Computed values

| crystal | space group | theory | DOS near E$_{F}$ (about ±0.2 eV) [states/eV per atom] |
|---|---|---|---|
| Hf2Mo2CN | Cmmm | GGA-PBEsol | 0.599 |